Computed values

bixbyite In₂O₃, F–F defect pair (Fᵢ–F_O), defect charge of 0 / DFT (r2SCAN) / net atomic charge from Bader analysis for one In atom 1.8 Å from the center of the defect 2.00 e / net atomic charge from Bader analysis for one In atom 2.3 Å from the center of the defect 1.97 e / mean Bader charge per atom for 2 O atoms lying 2.6 Å from the defect center -1.28 e / net atomic charge from Bader analysis for one In atom 2.7 Å from the center of the defect 1.95 e / net atomic charge from Bader analysis for one O atom 2.8 Å from the center of the defect -1.28 e / net atomic charge from Bader analysis for one In atom 3.0 Å from the center of the defect 1.96 e
non-crystalline In-Zn oxide of metal composition In:Zn = 1:1, O atom (bonded to 3 In and 1 Zn; 3.19 Å from the defect) at an O vacancy (charge +2; the missing O was bonded to 3 In and 1 Zn; nearest metals Zn at 2.1 Å, In at 2.4 Å, In at 2.6 Å, In at 2.7 Å and Zn at 2.8 Å) / DFT (r2SCAN) (remark: such values missed their lab check; a learned potential made the glass) / ¹⁷O C_Q -2.64 MHz / electric-field-gradient (EFG) asymmetry η 0.38